First-principles data

Q: What does Quantum ESPRESSO (PBE, equivalent core) give for NC–Si–NH–Si–H dimers?
A: The N 1s shift is -1.19 eV and the Si 2p shift of the left atom is 1.36 eV.

Task: estimate the Quantum ESPRESSO (PBE, equivalent core) result for H2N–Si–Si(CH2)–Br dimers at +2% strain.
Answer: N 1s shift -0.26 eV